First-principles data

ωB97M-V//r2SCAN+rVV10 run on HNMe2 adsorbed on hydroxylated α-Al2O3(0001), with 5.1 terminal OH and 5.1 bridging OH per nm², molecular adsorbate, areal density 0.73 nm⁻² (remark: not checked against measurements; at best metastable, as a reacted form is lower in r2SCAN+rVV10; a bond of the surface opens) finished: E_ad (negative values indicate attraction to the surface) = -1.36 eV
r2SCAN+rVV10//rev-vdW-DF2 run on Mo(CH2CHCH2)Cp(CO)2 adsorbed on Mo(111) (remark: the same calculation in rev-vdW-DF2 missed its lab check; some starts fell apart, so it may be short-lived) finished: adsorption energy, with more negative values meaning stronger binding = -5.50 eV, energy of formation from Mo(s), CH4(g), H2O(g) and H2(g) = 8.60 eV